Simulation summary

## beta-ZnMoO4, Pd_Zn, 1 in 4
r²SCAN+D3(BJ)-ATM results
net spin moment of the cell: 2 μB
largest spin moment on one atom: 1.239 μB